First-principles data

Formula; Symmetry; Functional; Remark; Formation energy per atom [eV per atom]
CGe3Si2Sn2; #38; MS-PBEl; doubtful: it includes the strain energy of another functional's geometry; 0.40
BiMnRu2; #225; SevenNet-0 (machine-learned potential); -; 0.19
InLa7; #225; AM05; doubtful: it includes the strain energy of another functional's geometry; -0.14
C54 Ge2Ti; #70; DFT-HSE06; -; -0.44
InV2; #139; PET-OMat-S (machine-learned potential); -; 0.05
CuIr2Ru; #123; DFT-HSE06; -; 0.08
AgH4MoNS4; #82; r²SCAN+D3(BJ); -; -0.47
AlGaPBi; Cc; DFT-HSE06; -; -0.27
K3Sc3SeTe5; #8; DFT-r2SCAN; -; -1.55
MgSSe3Zn3; #25; DFT-PBEsol; -; -0.82
Al2Si2TeS; P2/m; r²SCAN+rVV10; -; -0.50
Ag2LaSi2Sr; #164; MS-PBEl; -; -0.45
MgLaZnIn; F-43m; r²SCAN+SOC; -; -0.39
F6PbPd; #148; N12; doubtful: it includes the strain energy of another functional's geometry; -1.78
AsHgP; #160; DFT (LDA); doubtful: it includes the strain energy of another functional's geometry; 0.12
TaNbSSe3; P3m1; HSE06+D3(BJ); -; -1.02